{"compound": "B4P2AsSb", "space_group": "R3m", "system": "neutral P-site vacancy (site 2 of 2), 72 atoms per supercell", "method": "r²SCAN+D3(BJ)-ATM", "calculated gap between filled and empty levels [eV]": 0.000}
{"compound": "Cd2ZnS2Te", "space_group": "P3m1", "system": "neutral Cd-site vacancy (site 1 of 4), 36 atoms per supercell", "method": "hybrid DFT (HSE06)", "calculated gap between filled and empty levels [eV]": 0.000}
{"compound": "In6AsSb5", "space_group": "P1", "system": "Ga incorporated on the In sublattice (site 3 of 6), 1 of 18 replaced", "method": "hybrid DFT (HSE06)", "calculated gap between filled and empty levels [eV]": 0.112}
{"compound": "RbLaSiC4N8", "space_group": "I-4", "system": "neutral N-site vacancy (3-fold site), 30 atoms per supercell", "method": "DD-r²SCANH", "calculated gap between filled and empty levels [eV]": 3.184, "net spin moment of the cell [μB]": 1, "largest spin moment on one atom [μB]": 0.234}
{"compound": "NbOBrI2", "space_group": "C2/m", "system": "neutral Nb-on-I antisite (1-fold site), 30-atom cell", "method": "hybrid DFT (HSE06)", "calculated gap between filled and empty levels [eV]": 0.978}
{"compound": "In5AlAs3Sb3", "space_group": "Pm", "system": "neutral As-site vacancy (site 1 of 3), 24 atoms per supercell", "method": "DFT (LDA)", "calculated gap between filled and empty levels [eV]": 0.000}
{"compound": "Ga2Al2AsSb3", "space_group": "Cm", "system": "neutral Al on the Ga site (site 4 of 4), 48 atoms per supercell", "method": "MS0", "calculated gap between filled and empty levels [eV]": 0.000}
{"compound": "monoclinic CaGe2O5", "system": "Mg incorporated on the Ge sublattice (6-fold site), 1 of 8 replaced", "method": "hybrid DFT (HSE06)", "calculated gap between filled and empty levels [eV]": 2.373, "net spin moment of the cell [μB]": 2, "largest spin moment on one atom [μB]": 0.765}
{"compound": "MoSSe", "space_group": "Pnnm", "system": "As incorporated on the Se sublattice, 1 of 8 replaced", "method": "r²SCAN+D3(BJ)-ATM", "calculated gap between filled and empty levels [eV]": 0.000}
{"compound": "InNbO4", "space_group": "P2/c", "system": "Zn substituting for Nb, 1 in 4", "method": "DD-RSH-CAM", "calculated gap between filled and empty levels [eV]": 0.792, "net spin moment of the cell [μB]": 3, "largest spin moment on one atom [μB]": 0.913}
{"compound": "CdO", "space_group": "P3m1", "system": "Al incorporated on the Cd sublattice (site 2 of 6), 1 of 24 replaced", "method": "vdW-DF", "remark": "doubtful: the moment doesn't fit the electron count, so bands are partly filled on this k-mesh", "calculated gap between filled and empty levels [eV]": 0.000}
{"compound": "FrLuS2", "space_group": "P63/mmc", "system": "Ca incorporated on the Lu sublattice, 1 of 8 replaced", "method": "DSH", "calculated gap between filled and empty levels [eV]": 0.000}